At the PET-OMAD-S (machine-learned potential) level, BiSb7 [R3m] shows an aggregate shear-wave velocity VS of 1.847 km s⁻¹ and a Debye temperature from elastic constants of 195.5 K.

According to DFT (PBEsol), FeCo3Ni2 [P3m1] has an aggregate shear-wave velocity VS of 3.143 km s⁻¹ and a Debye temperature from elastic constants of 478.0 K.

According to r2SCAN meta-GGA, AgAu2Pd5 [Cmmm] has an aggregate shear-wave velocity VS of 1.841 km s⁻¹ and a Debye temperature from elastic constants of 246.3 K.

At the PET-OMat-S (machine-learned potential) level, Hf2Mg3Sb8SrZr2 [C2/m] shows an aggregate shear-wave velocity VS of 1.896 km s⁻¹ and a Debye temperature from elastic constants of 210.5 K.

At the PET-OMAD-S (machine-learned potential) level, TaNb3W8 [Cm] shows an aggregate shear-wave velocity VS of 2.357 km s⁻¹ and a Debye temperature from elastic constants of 310.6 K.

At the Stillinger-Weber (force field) level, CdHg6S2SeTe4 [Cm] shows an aggregate shear-wave velocity VS of 1.515 km s⁻¹ and a Debye temperature from elastic constants of 162.7 K.

At the DFT (PBEsol) level, ordered InP0.8As0.2 [I-4] shows an aggregate shear-wave velocity VS of 2.518 km s⁻¹ and a Debye temperature from elastic constants of 283.1 K.

According to WC, AgAlSTe [Cc] has an aggregate shear-wave velocity VS of 1.898 km s⁻¹ and a Debye temperature from elastic constants of 217.7 K.

At the r2SCAN meta-GGA level, Sc2SnZr [P4/mmm] shows an aggregate shear-wave velocity VS of 2.633 km s⁻¹ and a Debye temperature from elastic constants of 309.9 K.

At the DFT (PBEsol) level, Ca2S6SnZr [P21/c] shows an aggregate shear-wave velocity VS of 2.966 km s⁻¹ and a Debye temperature from elastic constants of 353.6 K.

According to MACE-MPA-0 (machine-learned potential), Co4FeMnNi8Pd2 [Fmmm] has an aggregate shear-wave velocity VS of 3.226 km s⁻¹ and a Debye temperature from elastic constants of 470.9 K.

According to PET-MAD-S 1.6 (machine-learned potential), OsPd4Ru2 [C2/m] has an aggregate shear-wave velocity VS of 2.652 km s⁻¹ and a Debye temperature from elastic constants of 363.9 K.